* SnZrBa<sub>2</sub>O<sub>6</sub> [Fm-3m, cubic], +0.75% uniaxial strain along [111]: PET-OMAD-S (machine-learned potential) strain energy E<sub>s</sub> 0.533 meV atom⁻¹, uniaxial tensile stress (negative in compression) 1.585 GPa